Computed values

compound  space group  method  calculated E_gap [eV]
triclinic WSCl4 (tungsten sulfide tetrachloride)  P-1  HSE  2.75